an O vacancy with added S near the interface of amorphous HfO2 on amorphous In3GaZn2O8 (0.1 Å into the amorphous HfO2 from interface 1) was studied in HISS (remark: one site in one model; a metastable level in HSE06; the glass itself may hold the carrier; the defect moves or rebonds away from this site; includes a wider rearrangement of the stack; the same calculation in HSE06 missed its lab check), where its transition level above valence band of amorphous In3GaZn2O8 (+6/+5) equals 2.60 eV.
N_O-H complex near the a-Al2O3/a-In3GaZn2O8 interface (distance from interface 1 into the amorphous In3GaZn2O8: 2.4 Å) was studied in HISS (remark: one site in one model; a metastable level in HSE06; the passivant doesn't stay bonded at the defect; includes a wider rearrangement of the stack; its depth differs with its charge; the same calculation in HSE06 missed its lab check), where its transition level above valence band of amorphous In3GaZn2O8 (+4/+3) equals 1.81 eV.